{"compound": "bare Ru(0001)", "system": "pentakis(dimethylamido)tantalum adsorbed, 1.01 nm² cell", "method": "rev-vdW-DF2//r2SCAN+rVV10", "remark": "this method missed its lab check on desorption", "molecular adsorption energy (negative if bound) [eV]": -1.68}
{"compound": "amorphous Si3N4 with 4.3 NH2 and 4.3 NH per nm²", "system": "bis(dimethylamino)dimethylsilane adsorbed, 1.16 nm² cell", "method": "r2SCAN+rVV10", "remark": "not checked against measurements; one patch of a glass that a learned potential made; the slab has a lower form", "molecular adsorption energy (negative if bound) [eV]": -0.75}